Computed values

At the r²SCAN+rVV10 level, antipolar orthorhombic (Pbca) Hf0.5Zr0.5O2 with Ca on 6.25% of the cation sites and compensating vacancies on 3.12% of the O sites (clamped to the polar phase's (111) plane at -2% biaxial strain, in its own lowest orientation, one quasi-random Hf15Zr15Ca2O62 cell) shows a Ca effective coordination number of 6.1, an average bond length of Ca of 2.321 Å, a Hf effective coordination number of 6.6, an average bond length of Hf of 2.112 Å, a Zr effective coordination number of 6.6 and an average bond length of Zr of 2.130 Å. At the rev-vdW-DF2 level, the band of the Mo-C stretch of C bonded to Mo and O (the higher in wavenumber of 2 such; one mode per cell) at the reacting site after the step Mo(CO)6 → Mo(CO)5* + CO on hydroxylated m-HfO2(-111) with 2.3 terminal and 2.3 bridging OH groups per nm² (1.3 nm² cell) (remark: such values missed their lab check in r2SCAN+rVV10; the product may have lower forms) shows a harm. freq. of 472 cm-1. At the ωB97M-V//ωB97X-D3(BJ) level, the gas-phase dissociative electron attachment e⁻ + Ti(OMe)3(OSiMe3) → Ti(OMe)2(OSiMe3)⁻ + OCH3 (remark: not checked against measurements) shows a thermochemical onset at 0 K of 3.58 eV. According to LAK on r²SCAN geometries, V-substituted SiGe (F-43m, 3.12% V occupancy on the Ge site, 7.3×10²⁰ cm⁻³) (ordered alloy, periodic array of neutral dopants, at the undoped r2SCAN lattice, no spin-orbit coupling) (remark: not checked against measurements) has a mean energy of the lowest minority-spin V d level in the conduction band above the valence band edge of 2.16 eV, a minimum energy of the lowest spin-minority V d level in the CB, measured from the valence band maximum of 1.66 eV, an E_top(lowest minority-spin V d, CB) − E_VBM of 2.76 eV, an occupation of the lowest V d level in the conduction band in the minority-spin channel of 0.0 % and a share on V of the lowest minority-spin V d level in the conduction band of 37 %. According to r2SCAN, an O atom (bonded to 1 In and 3 Zn; 3.38 Å from the defect) at interstitial H (charge -1; as H on metal; nearest metals Zn at 1.7 Å, In at 1.9 Å, Zn at 2.2 Å, Zn at 3.3 Å and In at 3.5 Å) in amorphous oxide with a metal composition of In:Ga:Zn = 5:1:6 (remark: such values missed their lab check; a learned potential made the glass; usually not the lowest form at this charge) has a nuclear quadrupole coupling constant C_Q of ¹⁷O of 2.72 MHz and an EFG asymmetry parameter η of 0.84. According to DD-PBE0 on HSE06 geometries, the complex formed by a substitutional N impurity at the O site and a substitutional Ag impurity at the Zn site in zincite (ZnO) (charge -1, spin 1/2, about C3v symmetry, nucleus: N with 3 Zn at 1.92 Å and 1 Ag at 2.14 Å, part of the defect and with the most spin) has an a_iso(¹⁴N) of 20.6 MHz, an axial part b of the ¹⁴N hyperfine interaction (A∥ = a_iso + 2b) of 26.9 MHz, a ¹⁴N nuclear quadrupole coupling constant of 4.49 MHz and a net spin within the atom's Voronoi cell of 0.574 electrons. According to ωB97M-V/SMD//B3LYP-D4, the aqueous cleavage of the Si-O bond of Si(OSiH3)3-OH (a cluster model of SiO2) by OH⁻ with N(CH3)4⁺ (3 further explicit waters, etchant at 1 mol/L, its parts already together, associative path) (remark: this method missed its lab check) has a largest free energy barrier at 25 °C measured from the reactants or any preceding minimum of 64.5 kJ mol⁻¹ and a log10 k (Eyring, per bond, k in s⁻¹, 25 °C, 1 M preassociated etchant) of 1.5. At the HISS level, interstitial O near the interface of Al2O3 on As-terminated In0.5Ga0.5As(001) (5.2 Å into the amorphous Al2O3 from interface 2, the lower As-terminated (001) face of In0.5Ga0.5As against Al2O3, bonded to 3 Al at charge -2) (remark: one site in one model; shallow levels aren't counted) shows a thermodynamically stable charge state for all Fermi levels in the In0.5Ga0.5As gap of -2 e.